Computed values

a 3-atom Ru cluster on α-cristobalite SiO2(101) with 4.9 Cl per nm², lowest heaped or upright form by r2SCAN+rVV10 → shortest Ru-Ru internuclear distance in the cluster 2.35 angstrom, closest contact with a surface Cl atom 2.56 angstrom, overall charge state of the cluster from Bader charge analysis 0.06 e, m_s of the cluster (Hirshfeld, net) 7.8 μ_B, adhesion energy relative to the free cluster frozen in its supported geometry (positive = bound) 1.06 eV
Ru4 cluster adsorbed on monolayer MoTe2, lowest flat-lying form by r2SCAN+rVV10 (remark: the flat form isn't level) → shortest Ru-Ru internuclear distance in the cluster 2.35 angstrom, closest contact with a surface Te atom 2.49 angstrom, overall charge state of the cluster from Bader charge analysis -0.45 e, m_s of the cluster (Hirshfeld, net) 3.3 μ_B, adhesion energy relative to the free cluster frozen in its supported geometry (positive = bound) 7.04 eV